Simulation summary

Calculations on barium-site strontium (SrBa) in BaLaTe2 (space group R3m) (1-in-7 replacement) with optB88-vdW (remark: doubtful: it includes the strain energy of another functional's geometry) yield a ΔE_sub of 0.25 eV.

Calculations on the (001) surface of MgS (space group P42/mnm) (10.2 Å film) with HSE06 yield a calculated E_g of 4.21 eV.

With HSE06, we obtain for LaRhNiSnSb (space group P4/nmm) a calculated E_g of 0.00 eV.

Calculations on the (110) facet of HfIr2Zn (space group Fm-3m) (6.6 Å thick film) with PBEsol yield a vacuum work function of 4.64 eV.

Calculations on zinc-site mercury (HgZn) (next to 8 Pt and 4 Zn) in Pt5Zn3 (space group Cmmm) (16.7% Hg-doped) with optB86b-vdW yield a N(E) within ~0.4 eV of E_F of 0.553 states/eV per atom.

Calculations on a neutral zinc monovacancy (VZn) (site 1 of 2) in HfTiIr4Zn2 (space group P4/mmm) (periodic cell with 32 atoms) with PBEsol yield a N(E) within ~0.4 eV of E_F of 0.261 states/eV per atom.

With PBEsol, we obtain for Mn substituting for Cu (12-fold site) in Ag5Cu3 (space group C2/m) (1 in 9) (remark: doubtful) a N(E) within ~0.4 eV of E_F of 0.308 states/eV per atom.

Calculations on gold-site cadmium (CdAu) in delta-AuSn (1-in-16 replacement) with SevenNet-l3i5 (machine-learned potential) yield a ΔE_sub of 0.45 eV.